Simulation summary

Q: What does r2SCAN+rVV10 give for HoErN2 (R-3m, No. 166)?
A: The volume is 14.1 Å³ per atom.

Task: estimate the r2SCAN result for KAgPdF6 (P3m1, No. 156).
Answer: electronic permittivity by r2SCAN 3.41

Q: What does r2SCAN give for MnRhPdSn (F-43m)?
A: The energy of formation is -0.52 eV per atom.

Task: estimate the PBE result for Mn6Be7 (R-3m).
Answer: magnetisation μ0M in PBE 0.00 T

Q: What does r2SCAN give for double perovskite Sr2NiIrO6 (P2_1/c, No. 14)?
A: The volume is 12.1 Å³ per atom.

Task: estimate the HSE06 result for AuTeBr (P2_1/c, No. 14).
Answer: theoretical band gap 1.56 eV

Task: estimate the r2SCAN result for CaCl2F8 (P4/mcc, No. 124).
Answer: net moment 0.00 μB per atom

Task: estimate the r2SCAN result for YbCuAs (P63/mmc).
Answer: volume 19.0 Å³ per atom

Task: estimate the r2SCAN result for Gd2Ni2In (Cmmm, No. 65).
Answer: bulk modulus 81 GPa

Task: estimate the PBEsol result for TlAgCd2S4 (I-4, No. 82).
Answer: density 5.57 g/cm³ and states at Fermi level 0.00 per eV per atom

Q: What does r2SCAN give for Li2MoReAl2 (P4/nmm, No. 129)?
A: The net moment is 0.00 μB per atom.

Q: What does r2SCAN give for Cs3Cr3Hg4Sb5 (Amm2, No. 38)?
A: The density is 6.43 g/cm³, the energy above competing phases is 137 meV/atom, the cohesive energy is 2.01 eV/atom and the states at Fermi level is 0.63 per eV per atom.

Task: estimate the r2SCAN result for EuPd2AuP (P4/nmm, No. 129).
Answer: volume 18.9 Å³ per atom

Q: What does r2SCAN+rVV10 give for LaThVN4 (P2_1, No. 4)?
A: The volume is 15.7 Å³ per atom.

Task: estimate the r2SCAN result for Li2IrSn (F-43m, No. 216).
Answer: volume 15.2 Å³ per atom

Task: estimate the r2SCAN result for TiTcS2Br2 (Imm2, No. 44).
Answer: theoretical least direct gap 0.65 eV